First-principles data

compound	case	method	remark	isotropic HFCC of ¹⁰¹Ru [MHz]	axial HFC constant b for Ru-101 (A_parallel = a + 2b) [MHz]
antiferrodistortive SrTiO3	Ru at the Ti position (Ru_Ti), charge 0, spin 1, about C1 symmetry, nucleus: Ru with 6 O at 1.90 to 2.01 Å, part of the defect and with the most spin	PBEsol on HSE06 geometries	transition-metal guests' couplings missed their lab check; some of the distortion may be the host's own; the orbital term is left out, and may be large	45.5	-14.6